Calculated properties

The etch step (*O)SiF3 + H2(g) → *OH + SiHF3(g) (H2 breaking the last Si-O back bond; once the site has reacted with 2 HF) on amorphous SiO2 with a surface OH density of 4.1 nm⁻² (Si site, reactant r(Si-F) = 1.56, 1.57, 1.57 Å and r(Si-O) = 1.60 Å, rupture of the 1.60 Å bond, A_cell = 1.45 nm²) was studied in HSE06-D3(BJ)//r²SCAN+rVV10 with a CCSD(T) cluster correction (remark: r2SCAN+rVV10 missed its lab check on barriers; one patch of a glass that a learned potential made; one site of one small amorphous model; the surface is metastable, as it has a lower form), where its activation energy from the adsorbed state equals 2.68 eV, its saddle-point energy relative to the separated-reactant asymptote equals 2.59 eV and its reverse activation energy relative to the adsorbed products equals 1.70 eV.
Within HSE06-D3(BJ)//r²SCAN+rVV10 with a CCSD(T) cluster correction, the etch step (*Ge)SiCl3 + Cl(g) → *Ge• + SiCl4(g) (Cl• breaking the last Si-Ge back bond, from the Si side; once the site has reacted with 2 Cl2; Ge in place of two of the site's Si neighbours) on Si(100)(2×1)-Cl, one Cl atop each dimer atom (in-plane supercell area: 1.18 nm2) (remark: this method missed its lab check on barriers; includes the strain of a crowded layer; semilocal DFT tends to lower or remove radicals' barriers) is found to have an activation energy from the adsorbed state of 0.58 eV.